| compound | space group | case | method | result | measured |
|---|---|---|---|---|---|
| Al₃PAs₂ | P3m1 | - | GGA-PBE | lattice constant a 3.999 Å; lattice constant c 9.796 Å; density 3.204 g/cm³; mean distance to the nearest neighbour 2.431 Å; shortest distance between two atoms 2.387 Å | - |
| TaWTe₄ | P6̄m2 | Sb-on-W substitution (Sb_W), on 1 of 4 sublattice sites | rev-vdW-DF2 | lattice constant a 3.684 Å; lattice constant c 13.61 Å; mean distance from the doped site to its 6 nearest neighbours 2.957 Å; change in volume per atom 1.730 % | - |
| PtPdGeSi | Pmc2₁ | - | GGA-PBE | lattice constant a 3.632 Å; lattice constant b 6.162 Å; lattice constant c 5.730 Å | - |
| spinel cadmium indium oxide | - | Au-on-Cd substitution (Au_Cd), on 1 of 4 sublattice sites | GGA-PBE | lattice constant a 9.342 Å; mean distance from the doped site to its 4 nearest neighbours 2.255 Å; change in volume per atom 0.346 % | - |
| delta-SnAu | P6₃/mmc | - | GGA-PBE | lattice constant a 4.408 Å; lattice constant c 5.659 Å; density 11.01 g/cm³; mean distance to the nearest neighbour 2.871 Å; mean distance from Au to its 8 nearest neighbours 2.891 Å | a = 4.328 Å (NiAs type), density 11.6 g/cm³ (NiAs type) |
| Cd2Zn3S4Se | Cm | Br substituting for S (site 4 of 4), 1 in 12 | GGA-PBE | lattice constant a 7.045 Å; lattice constant b 4.063 Å; lattice constant c 16.85 Å; mean distance from the doped site to its 4 nearest neighbours 2.754 Å; change in volume per atom 3.447 % | - |
| Al₂PSb | R3m | - | GGA-PBEsol | lattice constant a 4.105 Å; lattice constant c 20.24 Å; density 3.485 g/cm³; mean distance to the nearest neighbour 2.450 Å; shortest distance between two atoms 2.372 Å | - |
| rock-salt AgCl | Fm-3m | - | GGA-PBEsol | lattice constant a 5.445 Å; density 5.898 g/cm³; mean distance to the nearest neighbour 2.722 Å; shortest distance between two atoms 2.722 Å | a = 5.547 Å (sodium chloride structure), density 5.56 g/cm³ (face centered cubic) |